Computed values

[DD-r2SCAN] diamond cubic Si (Fd-3m), C on Si's site next to interstitial C, in its lowest form at each charge (remark: the spin is unsure): acceptor level (0/-1) above E_v = 1.07 eV, pressure coefficient of the (0/-1) transition level relative to the valence band maximum = -13 meV/GPa, pressure derivative of the (0/-1) level depth below the conduction-band minimum = -4 meV/GPa
[HSE06 + a hydrogenic model with r2SCAN's band mass] alpha-gallium oxide (R-3c), arsenic in an interstitial position (remark: a lower state may be missing; the host's gap may be too narrow; this method missed its lab check): donor level (+1/0) above E_v = 4.62 eV, donor level (+1/0) below E_c = 0.02 eV
[HSE06] alpha-AlF3 (R-3c), Cr on Al's site (remark: less sure for a partly filled d or f shell; the host's gap may be too narrow; this method missed its lab check): donor level (+1/0) above E_v = 2.18 eV, donor level (+1/0) below E_c = 8.35 eV, acceptor level (0/-1) above E_v = 7.91 eV, acceptor level (0/-1) below E_c = 2.62 eV
[G₀W₀@r2SCAN + r2SCAN relaxation energies] B-tantalum pentoxide, substitutional aluminum on the tantalum site (remark: the host's gap is unsure; the carriers probably lie mostly on the host's atoms; not converged with the cell's size; not checked against measurements): acceptor level (0/-1) above E_v = 1.25 eV, double acceptor level (-1/-2) above E_v = 0.85 eV
[HSE06] 2H-tungsten disulfide, substitutional phosphorus on the tungsten site (remark: this method missed its lab check): acceptor level (0/-1) above E_v = 0.31 eV, acceptor level (0/-1) below E_c = 1.28 eV
[G₀W₀@r2SCAN + r2SCAN relaxation energies] CaF2 (Fm-3m), interstitial Ni (remark: a lower state may be missing; less sure for a partly filled d or f shell; the host's gap may be too narrow; not converged with the cell's size; not checked against measurements): donor level (+1/0) above E_v = 8.91 eV
[DD-RSH-CAM] cubic aluminum phosphide, tantalum in an interstitial position (remark: a lower state may be missing; spin-orbit coupling matters here, and is left out; less sure for a partly filled d or f shell; a charge may not be stable; this method missed its lab check): triple donor level (+3/+2) above E_v = 0.04 eV, triple donor level (+3/+2) below E_c = 2.45 eV, acceptor level (0/-1) above E_v = 2.44 eV, acceptor level (0/-1) below E_c = 0.05 eV
[DD-RSH-CAM] zirconium silicate (I41/amd), substitutional titanium on the zirconium site (remark: less sure for a partly filled d or f shell; the carriers may be the host's own; a charge may not be stable; this method missed its lab check): double acceptor level (-1/-2) above E_v = 6.94 eV, double acceptor level (-1/-2) below E_c = 1.03 eV
[G₀W₀@r2SCAN + r2SCAN+rVV10 relaxation energies] cristobalite-like GeSe2 (I-42d), Ta on Ge's site (remark: spin-orbit coupling matters here, and is left out; less sure for a partly filled d or f shell; a charge may not be stable; not converged with the cell's size; not checked against measurements): double acceptor level (-1/-2) above E_v = 2.04 eV
[r2SCAN with HSE06 band edges] HfO2 (Pca21), As on Hf's site (remark: the host's gap may be too narrow; this method missed its lab check): transition level (+1/-1) above E_v = 2.41 eV, transition level (+1/-1) below E_c = 3.68 eV
[dielectric-dependent range-separated hybrid r2SCAN] single Sn vacancy in a freestanding 1T-SnS2 monolayer (remark: the same atoms are lower as another defect; a charge is only barely stable; such values missed their lab check): acceptor level (0/-1) above E_v = 2.87 eV, acceptor level (0/-1) below E_c = 0.71 eV, CTL (0/-1) w.r.t. vacuum = -5.15 eV
[HSE06] diamond-cubic Ge (Fd-3m), Cu on Ge's site, in its lowest form at each charge (remark: the spin is unsure): acceptor level (0/-1) above E_v = 0.14 eV, pressure coefficient of the (0/-1) transition level relative to the valence band maximum = -7 meV/GPa, pressure derivative of the (0/-1) level depth below the conduction-band minimum = 58 meV/GPa [measured: Ge (Fd-3m): defect level above the valence band = 0.33 eV (for Cu, acceptor, one of two levels)]
[HSE06] an adatom of Bi on free-standing monolayer phosphorene (remark: such values missed their lab check): donor level (+1/0) above E_v = 0.73 eV, donor level (+1/0) below E_c = 0.87 eV, CTL (+1/0) w.r.t. vacuum = -4.73 eV
[r2SCAN+rVV10+SOC] an adatom of H on free-standing monolayer h-BN (remark: such values missed their lab check): donor level (+1/0) above E_v = 1.97 eV, CTL (+1/0) w.r.t. vacuum = -4.07 eV, acceptor level (0/-1) above E_v = 2.38 eV, CTL (0/-1) w.r.t. vacuum = -3.66 eV
[r2SCAN+rVV10+SOC] vacancy V_W in free-standing ML 2H-WSe2 (4% tensile biaxial strain) (remark: such values missed their lab check): donor level (+1/0) above E_v = -0.30 eV, donor level (+1/0) below E_c = 1.26 eV, CTL (+1/0) w.r.t. vacuum = -5.56 eV, acceptor level (0/-1) above E_v = 0.65 eV, acceptor level (0/-1) below E_c = 0.32 eV, CTL (0/-1) w.r.t. vacuum = -4.62 eV
[r2SCAN+rVV10] Au on Mo's site in free-standing monolayer 2H-MoTe2 (remark: such values missed their lab check): double donor level (+2/+1) above E_v = -0.46 eV, double donor level (+2/+1) below E_c = 1.63 eV, CTL (+2/+1) w.r.t. vacuum = -5.53 eV, donor level (+1/0) above E_v = 0.12 eV, donor level (+1/0) below E_c = 1.05 eV, CTL (+1/0) w.r.t. vacuum = -4.96 eV